{"compound": "paraelectric SbSI", "expt.": "SbSI (phase not stated): formation enthalpy -25.4 kcal/mol, or -0.367 eV/atom (vapour pressure measurement)", "method": "vdW-DF-cx", "E_f [eV per atom]": -0.36}
{"compound": "BaMnO3", "space_group": "P63mc", "method": "PBE0", "E_f [eV per atom]": -2.33}
{"compound": "wurtzite AlN", "space_group": "P6₃mc", "expt.": "formation enthalpy -76.5 kcal/mol (298 K)", "method": "BEEF-vdW", "E_f [eV per atom]": -1.38}
{"compound": "cubic GaMo₄S₈", "space_group": "F-43m", "method": "r2SCAN+D4", "E_f [eV per atom]": -0.95}